First-principles data

We ran r²SCAN+rVV10 on LiGa(111)/SiO2(110) (I-42d) and found that its minimum distance across the interface d_min is 1.80 Å. When Fm-3m Rb2TeCl6(111) on P63mc InN(0001)A is calculated with r²SCAN+rVV10, the work of separation per unit area is 0.86 J/m^2 and the minimum distance across the interface d_min is 2.82 Å.